Task: estimate the r2SCAN+rVV10 result for the (010) face of GaAlSe3 (Cc) (AlSe2-terminated, with Ga2Se2 beneath).
Answer: offset of the empty surface band minimum below the bulk CBM 0.13 eV and direction-averaged surface stress (tensile positive) -0.1 N/m